Calculated properties

Calculations on a neutral In-on-Sr antisite (5-fold site) in Ba2Sr3In5Sn (P-6m2) (33-atom cell, from the pure elements) with vdW-DF3-opt1 (remark: doubtful: it includes the strain energy of another functional's geometry) yield a formation energy of 1.34 eV.